Q: What does r²SCAN give for BaBiRuO6 [P312] (at 600 K)?
A: The frequency below which heat is carried (50%) is 51 cm-1 and the frequency below which heat is carried (90%) is 145 cm-1.